First-principles data

formula	space group	system	method	remark	result
tetragonal PbTiO3	P4mm	Al interstitial defect	r2SCAN with HSE06 band edges + a polaron self-interaction correction	a lower state may be missing; the host's gap is unsure	triple donor level (2+/3+) above E_v 2.75 eV; triple donor level (2+/3+) below E_c 0.30 eV
zinc-blende SiGe	-	Fe interstitial defect, ordered alloy, total magnetic moment 3 μB for q = +1 and 2 μB for q = 0	HSE06	-	donor level (0/1+) above E_v 0.72 eV; donor level (0/1+) below E_c 0.38 eV